Q: What does GW (G₀W₀@LDA) give for tetragonal PbTiO3 (P4mm) (+2% biaxial strain in the (001) plane)?
A: The calculated smallest direct gap is 4.319 eV.

Task: estimate the DFT-PBEsol result for Cu4 K1 O3 (P4/mmm) (remark: without LO-TO splitting).
Answer: highest-frequency Γ mode without LO–TO splitting 442 cm^-1